DFT results

r2SCAN meta-GGA run on RhAl (Pm-3m), Pt on Al's site finished: Pt Bader charge = -0.80 e, local magnetic moment on Pt = 0 μ_B, relaxation volume = 4.4 Å3, nearest Pt–Rh separation = 2.67 angstrom, nearest Pt–Al separation = 2.92 angstrom
r²SCAN on r²SCAN+rVV10 geometries run on bare Pt(111), surface Pt atom (bonded to 9 Pt, and to N of the adsorbate; 0.1 Å above the adsorbate-free surface's top heavy atom) beside reacted N2O (split into N2 (on Pt) and O (on Pt)), coverage 0.94 per nm² (remark: other products may be lower) finished: Pt Bader charge (ground state) = 0.15 e, net Bader charge of the core-ionized platinum atom, core-hole charge included = 0.18 e